First-principles data

| Crystal | Space group | System | Method | Remark | Result | observed |
|---|---|---|---|---|---|---|
| CaIrAl4Si2 | P4/mmm | - | PET-OMAD-S (machine-learned potential) | - | cell volume per atom 17.8 A^3/atom | - |
| tetragonal Y2ZrIr3 | P4/mmm, tetragonal | under biaxial strain of +2% in the (001) plane, other dimensions fixed | PBEsol | doubtful | density of electronic states g(E) within roughly 0.2 eV on either side of the Fermi level 0.576 states/eV per atom; elastic strain energy 14.17 meV/atom | - |
| monoclinic CsVAs2O7 | C2, monoclinic | (010) biaxial strain, ε = +4.5% | LAK | - | largest on-site spin moment 1.862 Bohr magnetons | - |
| Rb2CuAuC4 | P4/mmm | - | LDA | - | formation energy from the elements 0.48 eV per atom | - |
| GdNiSb2 | P4/nmm | - | PET-OMat-S (machine-learned potential) | - | cell volume per atom 22.8 A^3/atom | - |
| rhombohedral RuZrNbN2 | R3m, rhombohedral | - | BEEF-vdW | doubtful: it includes the strain energy of another functional's geometry | formation energy from the elements -0.69 eV per atom | - |
| tetragonal MgCoNi2B | P4/mmm, tetragonal | - | PBEsol | - | bulk elastic modulus 174 GPa | - |
| hexagonal neptunium trifluoride | P6_3/m, hexagonal | - | r2SCAN | - | cell volume per atom 16.0 A^3/atom | - |
| rhombohedral calcium fluorosilicate | R-3, rhombohedral | uniaxial strain ∥ [0001]: +1% | HSE06 | - | threshold energy for strong absorption (10 per micrometer) 10.97 eV; optical reflectivity at a wavelength of 589 nm 1.702 %; refractive index at a wavelength of 589 nm 1.300; extinction coefficient k at 589 nm 0.000; refractive index at a wavelength of 193 nm 1.337; extinction coefficient k at 193 nm 0.000 | - |
| Cd5Be3S7Te | Cm | - | GLLB-SC | - | directional harmonic mean hole mass ⟨1/mh*⟩⁻¹ 0.607 m_e | - |
| trigonal trizinc diantimonide | P-3m1, trigonal | - | PET-OMAD-S (machine-learned potential) | - | formation energy from the elements 0.05 eV per atom | Zn3Sb2 (phase not stated): formation enthalpy -30.5 kJ/mol (298 K) |
| tetragonal Ti2TaW5 | P4_2/mmc, tetragonal | - | EAM (force field) | - | bulk elastic modulus 229 GPa | - |
| cubic AgPd2Zn | Fm-3m, cubic | with the lattice vectors of MgPd2Zn | SCAN | - | density of electronic states g(E) within roughly 0.2 eV on either side of the Fermi level 0.187 states/eV per atom; Fermi-surface average of vF 9.599 10⁵ m/s | - |
| M-gadolinium niobate | - | uniaxial strain ∥ [010]: -2% | PBEsol | - | cell volume per atom 12.3 A^3/atom | - |
| triclinic C10H8Cl2CuI2N2 | P-1, triclinic | uniaxial strain ∥ [100]: +0.5% | HSE06+D3(BJ) | doubtful | CBM effective mass 2.83 m_e | - |
| monoclinic Y2ScAlN4 | C2/m, monoclinic | - | PET-OMat-S+D3(BJ) (machine-learned potential) | without LO-TO splitting | highest phonon wavenumber at q = 0 (without LO–TO splitting) 622 1/cm | - |
| trigonal Ti2W2Cu3 | P3m1, trigonal | - | WC | doubtful: it includes the strain energy of another functional's geometry | formation energy from the elements 0.05 eV per atom | - |
| rhombohedral Hf2FeN | R-3m, rhombohedral | - | r2SCAN | - | magnetic moment 0.33 μB per atom | - |
| Ga3AlSe2S2 | P3m1 | - | HSEsol | - | CBM effective mass 0.51 m_e | - |
| monoclinic Co2NiCu3Sn2 | Pm, monoclinic | - | SevenNet-0 (machine-learned potential) | without LO-TO splitting | highest phonon wavenumber at q = 0 (without LO–TO splitting) 220 1/cm | - |
| hexagonal Gd3O | P6_322, hexagonal | - | optPBE-vdW | - | density of electronic states g(E) within roughly 0.2 eV on either side of the Fermi level 1.458 states/eV per atom; spin polarization ratio near the Fermi energy -57.05 %; largest on-site spin moment 6.936 Bohr magnetons | - |
| NaBaHgSb | F-43m | - | PBEsol | doubtful | directional harmonic mean hole mass ⟨1/mh*⟩⁻¹ 1.387 m_e | - |
| orthorhombic Ag2Pt2Ga | Immm, orthorhombic | - | r2SCAN | - | cell volume per atom 17.5 A^3/atom | - |
| C6H4Br2O2Se | Pc | at 1 GPa | DD-r²SCANH | - | computed energy band gap 5.15 eV | - |